Calculated properties

Crystal; Symmetry; System; Method; Theoretical E_g of the Li-free host [eV]
Li2Mn2(SO4)3; Fmm2; element: Li; r2SCAN+U; 0.90
LiCuVO4; Imma, orthorhombic; element: Li; r2SCAN+U; 0.44
LiInMo3O8; P3m1; -; r2SCAN+U; 1.28
LiCoVO4; Imma, orthorhombic; element: Li; r2SCAN+U; 0.36
LiCaNiF6; C2/c, monoclinic; element: Li; r2SCAN; 2.43
LiCrVO4F; P-1, triclinic; element: Li; r2SCAN+U; 0.28
Li2V(PO4)F2; P-1, triclinic; element: Li; r2SCAN+U; 1.81